Compound	Symmetry	System	Functional	Result
Y2Al3N5	R-3m	-	PET-OMat-S+D3(BJ) (machine-learned potential)	ΔHf -1.39 eV atom⁻¹
tungsten molybdenum sulfide (WMoS4)	-	free-standing 2D crystal, ΔL/L0 = +6% along the in-plane direction orthogonal to a shortest lattice vector, other dimensions clamped	PBE	VBM depth below vacuum 5.69 eV